Compound; Symmetry; System; Theory; Remark; Result
InAl3N4; R3m; Ga substituting for Al (site 1 of 3), 1 in 12; HSE06; -; "calculated widest gap in the density of states around EF 2.482 eV; calculated HOMO-LUMO energy gap ΔEHL 2.482 eV"
Sc3RhCu2; -; (10-10) film, about 8 Å thick ({211} on the underlying cubic axes), with Au for the outermost Cu; HISS+SOC; -; calculated band gap Eg 0.00 eV
FeAu4; I4/mmm; (001) surface, 9.9 Å film; HSE06; doubtful; WF 4.98 eV
Co1 Ni3 Pd1; No. 8; -; EAM (force field); -; "VRH shear modulus G 59.29 GPa; Young's modulus (Voigt–Reuss–Hill average) 158.6 GPa; Hill-averaged Poisson ratio 0.337; isotropic aggregate VP 5.025 km/s; transverse elastic wave velocity in the polycrystal 2.490 km/s; Debye characteristic temperature from elastic data 364.9 K"